DFT results

According to PBEsol ΔSCF on r²SCAN+rVV10 geometries, a C atom (in CO2; bonded to 2 O, and to O of the surface) of reacted CO2 (inserted into a surface Si-O bond) on OH-terminated amorphous SiO2 (4.1 OH nm⁻²) (at a coverage of 0.69/nm²) (remark: its lab check passed, but had no case like this; one small patch, and a learned potential made the glass; the surface is metastable, as it has a lower form; other products may be lower; less sure, as electrons probably drifted into a level that the hole pulls down) has a BE(C 1s) relative to E_vac of the surface prior to adsorption (single-line experimental calibration) of 296.43 eV.